Simulation summary

| Crystal | Symmetry | System | Theory | Remark | Result |
|---|---|---|---|---|---|
| ordered GaAs0.875Sb0.125 | Pm, no. 6 | - | DFT-r2SCAN | - | computed maximum gap around the Fermi energy 0.528 eV; computed energy gap between occupied and unoccupied states 0.528 eV |
| PdCuZn2 | P4/mmm | Ag substituting for Pd, 1 in 8 | DFT-PBEsol | - | substitution energy 1.20 eV |
| HgBi2 | P-3m1, no. 164 | - | DFT (LDA) | doubtful | average Fermi velocity 6.569 10⁵ m/s |
| CaScSe2(11-20) slab | R-3m, no. 166 | film thickness 3.9 Å | DFT (LDA) | doubtful: it includes the strain energy of another functional's geometry | γ_surf 0.92 J/m2 |